First-principles data

Compound	Symmetry	Method	Result
LaNiAs	I4_1md	r2SCAN	crystallographic density Dx 7.34 g/cm^3; cohesive energy of the solid 4.99 eV atom⁻¹; density of states at the Fermi level 0.513 per eV per atom
Cs2Al4O7	C2	r2SCAN	crystallographic density Dx 3.92 g/cm^3; formation energy with respect to competing phases 58 meV/atom; cohesive energy of the solid 5.66 eV atom⁻¹